Task: estimate the SevenNet-0 (machine-learned potential) result for titanium digermanide (P6_222) (remark: without LO-TO splitting).
Answer: maximum zone-center phonon frequency (no LO-TO splitting) 238 1/cm

Task: estimate the HSEsol result for HfRhNiCu (Pmmm) (remark: without LO-TO splitting).
Answer: maximum zone-center phonon frequency (no LO-TO splitting) 248 1/cm